Task: estimate the LDA result for Mg₅Cd₂Se₇ in Immm.
Answer: formation energy -0.99 eV/atom

Q: What does LAK give for GaAlInP₂As in Cm (remark: doubtful: it includes the strain energy of another functional's geometry)?
A: The formation energy is -0.53 eV/atom.

Q: What does GGA-PBE give for TiIrO₄ in Cmmm?
A: The formation energy is -1.87 eV/atom.

Task: estimate the rSCAN result for Mg₃In₂SiO₈ in Cm (remark: doubtful: it includes the strain energy of another functional's geometry).
Answer: formation energy -2.57 eV/atom

Q: What does r²SCAN give for InGaBAlP₄ in Pm?
A: The formation energy is -0.32 eV/atom.

Task: estimate the WC result for TiGeO₄ in Cmmm (remark: doubtful: it includes the strain energy of another functional's geometry).
Answer: formation energy -2.39 eV/atom

Task: estimate the rev-vdW-DF2 result for a 2D form of Sc₂Sb₂S₃Te₃ in Cm (layer number N = 1) (remark: doubtful: it includes the strain energy of another functional's geometry).
Answer: formation energy -0.78 eV/atom

Q: What does MACE-MPA-0 (machine-learned potential) give for ScTaO4 in P21?
A: The formation energy is -3.32 eV/atom.

Task: estimate the MS2 result for MgVSbO₆ in Cm (remark: doubtful: it includes the strain energy of another functional's geometry).
Answer: formation energy -2.14 eV/atom

Task: estimate the GGA-PBEsol result for In₃AlGa₂P₃As₃ in P31m (remark: doubtful: it includes the strain energy of another functional's geometry).
Answer: formation energy -0.23 eV/atom

Task: estimate the PET-OMat-S (machine-learned potential) result for Ta2NbB2 in P4/mbm.
Answer: formation energy -0.65 eV/atom

Task: estimate the GGA-PBE result for InGaAlAs3 in Pm (remark: doubtful: it includes the strain energy of another functional's geometry).
Answer: formation energy -0.33 eV/atom

Q: What does r2SCAN+D3(BJ) give for InTe in P6̄m2?
A: The formation energy is -0.45 eV/atom.
As measured, InTe (I4/mcm) has a formation enthalpy of -17.2 kcal/mol, or -0.373 eV/atom (298 K).

Q: What does SevenNet-0 (machine-learned potential) give for a sheet of Bi3SbSeTe5 in Cm (1 layer) (remark: doubtful: it includes the strain energy of another functional's geometry)?
A: The formation energy is -0.25 eV/atom.

Task: estimate the GGA-PBE result for MoP in P-6m2.
Answer: formation energy -0.69 eV/atom

Task: estimate the WC result for LaY₅Ta₂O₁₄ in C2/m (remark: doubtful: it includes the strain energy of another functional's geometry).
Answer: formation energy -3.49 eV/atom